DFT results

Ru2Pt [R32]; GGA-PBEsol; electronic density of states near the Fermi level (within about 0.4 eV): 1.111 states/eV per atom
monoclinic MgHgI4 (magnesium mercury iodide) [P21/m, monoclinic], neutral antisite I on the Hg sublattice (I(Hg)), 24-atom supercell; PBE+D3 (remark: doubtful); total spin magnetic moment of the cell: 0.997 μB
tetragonal NaLaTi2O6 (sodium lanthanum titanate) [I-42m, tetragonal], Li incorporated on the Na sublattice (Li(Na)), 1-in-4 replacement; TPSS (remark: doubtful: it includes the strain energy of another functional's geometry); substitutional energy: 0.19 eV
(10-10) rhombohedral SiGe surface [R-3m, rhombohedral], film thickness: 4.6 Å, termination: H; r2SCAN meta-GGA; theoretical smallest valence-to-conduction band gap at the same k-point: 2.265 eV
orthorhombic Y2Ni2Ge (yttrium nickel germanide) [Immm, orthorhombic], (100) face, film thickness 6.1 Å; GGA-PBEsol; WF: 3.53 eV
monoclinic PtPdTe4 (platinum palladium telluride) [P21/c, monoclinic]; PET-MAD-S 1.6+D3(BJ) (machine-learned potential); Voigt–Reuss–Hill shear modulus: 12.80 GPa; E_Hill: 36.39 GPa; VRH Poisson's ratio: 0.421; polycrystalline longitudinal sound velocity: 3.198 km s⁻¹; transverse elastic wave velocity in the polycrystal: 1.181 km s⁻¹; elastic-constant Debye temperature T_D: 137.5 K
Pt2Se3Te, ultrathin sheet; GGA-PBE; length of lattice vector a: 3.820 Å; geometric thickness (center to center of the outermost atoms): 8.899 Å
monoclinic Nb3WS5Te3 [Cm, monoclinic]; DFT-LDA (remark: doubtful: it includes the strain energy of another functional's geometry); formation energy: -0.91 eV atom⁻¹
(0001) beta-trigermanium tetranitride surface [P63/m, hexagonal], film thickness 6.2 Å; PBE+D3; E_vac − E_CBM: 5.03 eV
(100) tetragonal Ga3SbS4 surface [I4/mmm, tetragonal], film thickness 8.2 Å; GGA-PBE; WF: 4.25 eV
trigonal Mo2SSe3 [P3m1, trigonal], Bi incorporated on the Mo sublattice (Bi(Mo)) (next to 6 Se), 1-in-8 replacement; PBE+D3(BJ); length of lattice vector a: 3.302 Å; lattice parameter c: 12.67 Å; doped-site bond distance d_avg, averaged over the 6 nearest neighbours: 2.800 Å; atomic volume change ΔΩ/Ω_0: 4.495 %
(010) monoclinic RbBSe3 surface [P21/c, monoclinic], film thickness 6.1 Å; GGA-PBEsol; E_surf: 0.12 J/m^2
rock-salt CaSe [Fm-3m]; GGA-PBEsol; mean clamped-ion dielectric constant: 5.842; isotropically averaged refractive index n(λ → ∞): 2.417; birefringence (n_e − n_o): 0.000; vs experiment: electronic permittivity 5.04 (rock-salt), refractive index 2.274 (B1, at 589 nm)
trigonal Zr2NbN3 (zirconium niobium nitride) [P-3m1, trigonal]; PET-OMat-S (machine-learned potential); mean atomic volume: 11.7 Å³/atom
(110) cubic intermetallic PtCdPb surface [F-43m, cubic], film thickness 11.5 Å; GGA-PBEsol; mean nearest-neighbour distance: 2.778 Å; film thickness measured between the outermost atomic centers: 9.432 Å; minimum nearest-neighbour distance: 2.720 Å
trigonal TiCoNiSi6 (titanium cobalt nickel silicide) [P3m1, trigonal], Fe incorporated on the Co sublattice (Fe(Co)), 1-in-4 replacement; PET-OMat-S (machine-learned potential); substitutional energy: 0.36 eV